First-principles data

Calculations on W on C's site in 3C-SiC (space group F-43m) (charge +2, W relaxed off the site) with PBEsol (partly with r2SCAN force constants) + T-matrix (remark: not checked against measurements; the defect's scattering is probably a little low; a weak resonance can come from the cell's size; from a small supercell, whose images affect the defect strongly) yield a resonant phonon-scattering frequency of 3.4 THz.